Simulation summary

When MoIr4Al5 [P4/mmm, tetragonal] is calculated with MACE-MPA-0 (machine-learned potential) (remark: without LO-TO splitting), the top optical phonon is 381 cm-1.

We ran MACE-MPA-0 (machine-learned potential) on Ti4SbN2S [P-6m2, hexagonal] and found that its shear modulus (Hill average) is 93.90 GPa, its Young's modulus (Hill average) is 239.2 GPa, its elastic constant C11 is 298.2 GPa, its elastic constant C12 is 111.2 GPa, its elastic constant C13 is 118.4 GPa and its elastic constant C33 is 294.9 GPa.